First-principles data

| Formula | Symmetry | Functional | Result |
|---|---|---|---|
| CaMg6Zr | P-6m2 | r²SCAN | principal EFG component V_zz at the Ca site 0.32 ×10²¹ V/m²; EFG asymmetry parameter η at the Ca site 0.00; abs(C_Q) for Ca 0.313 MHz; highest Ca NQR frequency 0.067 MHz; principal EFG component V_zz at the Zr site 6.12 ×10²¹ V/m²; EFG asymmetry parameter η at the Zr site 0.00 |
| MgCoP | Pnma | r²SCAN | maximum spin moment within an atomic sphere 0.53 μB; average spin splitting within 1 eV below the valence band maximum 0.060 eV; mean spin splitting ⟨ΔE_s⟩ of the empty bands (lowest 1 eV) 0.053 eV; largest transport spin polarization 5 %; min E(other magnetic orders) − min E(altermagnetic orders) 3.0 meV per magnetic atom |
| YNiRu2Ga4 | R-3m | r²SCAN | principal EFG component V_zz at the Y site 0.40 ×10²¹ V/m²; EFG asymmetry parameter η at the Y site 0.00; principal EFG component V_zz at the Ni site -0.31 ×10²¹ V/m²; EFG asymmetry parameter η at the Ni site 0.00; abs(C_Q) for Ni 1.20 MHz; highest Ni NQR frequency 0.600 MHz |
| C12H16N6O20Zn | P-1 | r²SCAN+rVV10 shifted to the HSE06 gap | optical absorption edge at 1 μm⁻¹ (direct transitions only) 2.76 eV; calculated optical absorption onset relative to E_g 0.03 eV; optical absorption edge at 10 μm⁻¹ (direct transitions only) 2.79 eV; optical absorption coefficient for vertical transitions at a wavelength of 589 nm 0.00 per μm; theoretical maximum power conversion efficiency of a 0.5 μm thick solar cell from direct absorption 7.7 % |